DFT results

r2SCAN+rVV10 predicts that tetragonal InTlSe$_2$ (I4/mcm) has a density of 7.11 g/cm³, an energy above competing phases of -41 meV/atom and a cohesive energy of 3.27 eV/atom. In experiments on it, the density is 7.18 g/cm³ (tetragonal, single crystal, 293 K). r²SCAN predicts that WHfZn$_2$Mg$_2$La$_2$O$_{12}$ (P2/c) has a density of 7.08 g/cm³, an energy above competing phases of 59 meV/atom and a cohesive energy of 6.04 eV/atom. r2SCAN+rVV10 predicts that VHf$_4$Cr$_6$MnO$_{32}$ (Cm) has a density of 4.62 g/cm³, an energy above competing phases of 54 meV/atom and a cohesive energy of 5.67 eV/atom. HSEsol predicts that AlCd$_8$MgAg$_{15}$Ge$_7$Se$_{32}$ (P1) has a density of 5.66 g/cm³ and an energy above competing phases of 7 meV/atom. r²SCAN gives AcNiGa (P4/nmm) a density of 8.44 g/cm³, an energy above competing phases of 69 meV/atom, a cohesive energy of 4.15 eV/atom and a states at Fermi level of 0.70 per eV per atom. r²SCAN gives Li2Pd2Be (Pm) a density of 6.16 g/cm³, an energy above competing phases of 11 meV/atom, a cohesive energy of 3.47 eV/atom and a states at Fermi level of 0.23 per eV per atom. r²SCAN predicts that AlRu$_6$ZrC$_2$ (P4/mmm) has a density of 9.48 g/cm³, an energy above competing phases of 113 meV/atom, a cohesive energy of 6.46 eV/atom and a states at Fermi level of 0.38 per eV per atom. r2SCAN+rVV10 gives AlMg$_4$Na (P$\bar{6}$m2) a density of 1.81 g/cm³, a cohesive energy of 1.95 eV/atom and a states at Fermi level of 0.405 per eV per atom. r²SCAN predicts that Al$_2$Au$_2$Fe$_3$ (I4/mmm) has a density of 10.47 g/cm³, an energy above competing phases of 164 meV/atom, a cohesive energy of 4.09 eV/atom and a states at Fermi level of 0.31 per eV per atom. r²SCAN predicts that Co$_3$ScSi$_2$ (Imma) (spin-restricted) has a density of 6.13 g/cm³, a cohesive energy of 5.18 eV/atom and a states at Fermi level of 0.331 per eV per atom. r2SCAN+U+rVV10 predicts that Cu5GaRuV6O23 (P21) has a density of 4.82 g/cm³ and an energy above competing phases of 143 meV/atom. r²SCAN predicts that Zn$_8$Ni$_{26}$N$_9$ (Amm2) has a density of 8.18 g/cm³, an energy above competing phases of 25 meV/atom, a cohesive energy of 4.22 eV/atom and a states at Fermi level of 0.56 per eV per atom.